Relaxed structures from a DFT study of 4H-SiC (P63mc) with Pb on 1.56% of the Si sites (7.6×10²⁰ cm⁻³); periodic array of neutral dopants, site beside 4 C (hexagonal), at the undoped r2SCAN lattice

They can include metastable forms, forms that only their symmetry keeps from distorting, and reference structures, such as a clean host or a free molecule. Many lattices were held, and may come from another functional.

A doped cell (64 C, 1 Pb and 63 Si atoms), relaxed in r2SCAN on the undoped crystal's lattice:
128
Lattice="0 0 10.0772 12.3113 0 0 -6.1556 10.6619 0" pbc="T T T"
Si -1.539 2.667 0.004
Si -3.078 5.331 -0.001
Si 0 5.331 -0.001
Si -4.615 7.996 0.004
Si -1.539 7.997 -0.001
Si 1.538 7.996 0.004
C 0.21 0.122 1.803
C 9.023 0.122 1.803
C 4.617 7.753 1.803
C 3.11 0.003 1.885
C 6.123 0.003 1.885
C 1.558 2.692 1.885
C 4.617 2.665 1.881
C 7.675 2.692 1.885
C 10.772 2.663 1.894
C -3.077 5.331 1.888
C -0.001 5.331 1.888
C 3.065 5.301 1.885
C 6.169 5.301 1.885
C -1.539 7.996 1.888
C 1.541 7.998 1.894
C 7.692 7.998 1.894
Si 0.038 1.816 2.514
Si 3.085 1.781 2.515
Si 6.149 1.781 2.515
Si 9.195 1.816 2.514
Si -1.539 4.444 2.521
Si 1.539 4.442 2.518
Si 4.617 4.434 2.515
Si 7.694 4.442 2.518
Si -3.077 7.107 2.521
Si -0.001 7.107 2.521
Si 3.063 7.055 2.514
Si 6.17 7.055 2.514
Si -4.564 9.787 2.514
Si -1.539 9.774 2.518
Si 1.486 9.787 2.514
Pb 4.617 9.773 2.529
C 0.002 1.773 4.414
C 3.079 1.777 4.41
C 6.155 1.777 4.41
C 9.232 1.773 4.414
C -1.539 4.443 4.415
C 1.537 4.444 4.411
C 4.617 4.441 4.41
C 7.697 4.444 4.411
C -3.078 7.108 4.415
C 0 7.108 4.415
C 3.082 7.108 4.414
C 6.151 7.108 4.414
C -4.619 9.777 4.414
C -1.539 9.771 4.411
C 1.541 9.777 4.414
C 4.617 9.773 4.683
Si 3.081 0 5.035
Si 6.153 0 5.035
Si -1.539 2.664 5.036
Si 1.541 2.668 5.035
Si 4.617 2.665 5.034
Si 7.693 2.668 5.035
Si -3.078 5.331 5.039
Si 0 5.331 5.039
Si 3.077 5.328 5.035
Si 6.157 5.328 5.035
Si -4.618 7.997 5.036
Si -1.539 7.996 5.039
Si 1.54 7.997 5.036
Si 0.022 0.013 5.101
Si 9.211 0.013 5.101
Si 4.617 7.971 5.101
C 3.083 -0.001 6.92
C 6.151 -0.001 6.92
C -1.539 2.664 6.927
C 1.541 2.67 6.92
C 4.617 2.665 6.921
C 7.693 2.67 6.92
C -3.078 5.331 6.927
C 0 5.331 6.927
C 3.075 5.327 6.92
C 6.159 5.327 6.92
C -4.618 7.997 6.927
C -1.539 7.996 6.927
C 1.54 7.997 6.927
C 0.021 0.012 6.972
C 9.213 0.012 6.972
C 4.617 7.973 6.972
Si 1.561 0.901 7.561
Si 4.617 0.889 7.552
Si 7.673 0.901 7.561
Si 10.772 0.894 7.574
Si 0.001 3.554 7.557
Si 3.078 3.554 7.552
Si 6.155 3.554 7.552
Si 9.233 3.554 7.557
Si -1.539 6.219 7.558
Si 1.54 6.219 7.557
Si 4.617 6.194 7.561
Si 7.694 6.219 7.557
Si -3.078 8.886 7.557
Si 0 8.886 7.557
Si 3.073 8.882 7.574
Si 6.16 8.882 7.574
C 1.569 0.906 9.432
C 4.617 0.891 9.444
C 7.664 0.906 9.432
C 3.08 3.553 9.444
C 6.154 3.553 9.444
C 4.617 6.184 9.432
C 10.772 0.89 9.465
C 0.001 3.553 9.453
C 9.232 3.553 9.453
C -1.539 6.219 9.452
C 1.54 6.219 9.453
C 7.693 6.219 9.453
C -3.078 8.886 9.453
C 0 8.886 9.453
C 3.077 8.884 9.465
C 6.157 8.884 9.465
Si 0.039 0.022 10.04
Si 9.195 0.022 10.04
Si 4.617 7.952 10.04
Si 3.088 0.004 10.074
Si 6.146 0.004 10.074
Si 1.547 2.672 10.074
Si 4.617 2.665 10.07
Si 7.686 2.672 10.074
Si 3.076 5.32 10.074
Si 6.157 5.32 10.074

A doped cell (64 C, 1 Pb and 63 Si atoms), relaxed in r2SCAN on the undoped crystal's lattice:
128
Lattice="0 0 10.0772 12.3113 0 0 -6.1556 10.6619 0" pbc="T T T"
Pb 0 0 0.026
Si 6.156 0 0
Si -3.077 5.331 0
Si 3.077 5.331 0
C 3.075 -0.001 1.89
C 6.156 -0.001 1.887
C 9.236 -0.001 1.89
C -1.537 2.664 1.89
C 1.537 2.664 1.89
C 4.617 2.666 1.887
C 7.694 2.666 1.887
C -3.077 5.331 1.887
C 0 5.332 1.884
C 3.077 5.331 1.887
C 6.156 5.331 1.887
C -4.617 7.999 1.89
C -1.538 7.996 1.884
C 1.538 7.996 1.884
C 4.617 7.999 1.89
C 0 0 2.171
Si 3.079 1.778 2.521
Si 6.156 1.777 2.518
Si 9.233 1.778 2.521
Si -1.539 4.445 2.517
Si 1.539 4.445 2.517
Si 4.617 4.442 2.518
Si 7.695 4.442 2.518
Si -3.075 7.106 2.517
Si 0 7.108 2.516
Si 3.075 7.106 2.517
Si 6.156 7.107 2.521
Si -1.536 9.772 2.517
Si 1.536 9.772 2.517
Si 0 1.803 2.583
Si -4.594 9.76 2.583
Si 4.594 9.76 2.583
C 3.077 1.776 4.415
C 6.156 1.777 4.413
C 9.234 1.776 4.415
C -1.539 4.448 4.408
C 1.539 4.448 4.408
C 4.617 4.442 4.413
C 7.695 4.442 4.413
C -3.073 7.105 4.408
C 0 7.108 4.41
C 3.073 7.105 4.408
C 6.156 7.109 4.415
C -1.534 9.771 4.408
C 1.534 9.771 4.408
C 0 1.8 4.46
C -4.597 9.762 4.46
C 4.597 9.762 4.46
Si -1.544 2.681 5.043
Si 1.544 2.681 5.043
Si 4.617 2.665 5.038
Si 7.695 2.665 5.038
Si -3.077 5.332 5.034
Si 0 5.333 5.035
Si 3.077 5.332 5.034
Si 6.156 5.331 5.038
Si -4.606 7.984 5.043
Si -1.537 7.995 5.035
Si 1.537 7.995 5.035
Si 4.606 7.984 5.043
Si -3.062 10.659 5.043
Si 0 10.661 5.034
Si 3.062 10.659 5.043
Si 0 0 5.057
C -1.546 2.684 6.915
C 1.546 2.684 6.915
C 4.618 2.666 6.928
C 7.693 2.666 6.928
C -3.076 5.332 6.921
C 0 5.333 6.923
C 3.076 5.332 6.921
C 6.156 5.33 6.928
C -4.604 7.981 6.915
C -1.538 7.996 6.923
C 1.538 7.996 6.923
C 4.604 7.981 6.915
C -3.058 10.659 6.915
C 0 10.66 6.921
C 3.058 10.659 6.915
C 0 0 6.961
Si 1.578 0.911 7.523
Si 10.734 0.911 7.523
Si 6.156 8.84 7.523
Si 4.626 0.888 7.559
Si 7.686 0.888 7.559
Si 0 3.555 7.552
Si 3.082 3.562 7.559
Si 6.156 3.554 7.559
Si 9.229 3.562 7.559
Si -1.539 6.219 7.554
Si 1.539 6.219 7.554
Si 4.612 6.212 7.559
Si 7.699 6.212 7.559
Si -3.077 8.884 7.552
Si 0 8.885 7.554
Si 3.077 8.884 7.552
C 1.748 1.009 9.37
C 10.563 1.009 9.37
C 0 3.551 9.449
C -1.539 6.22 9.449
C 1.539 6.22 9.449
C 6.156 8.644 9.37
C -3.08 8.886 9.449
C 0 8.885 9.449
C 3.08 8.886 9.449
C 4.649 0.89 9.453
C 7.662 0.89 9.453
C 3.096 3.581 9.453
C 6.156 3.554 9.452
C 9.216 3.581 9.453
C 4.602 6.191 9.453
C 7.709 6.191 9.453
Si 3.13 0.008 10.072
Si 9.181 0.008 10.072
Si 1.572 2.707 10.072
Si 4.622 2.668 10.076
Si 7.689 2.668 10.076
Si 10.739 2.707 10.072
Si 0 5.332 10.073
Si 6.156 5.325 10.076
Si 4.598 7.947 10.072
Si 7.714 7.947 10.072
Si -1.538 7.996 10.073
Si 1.538 7.996 10.073
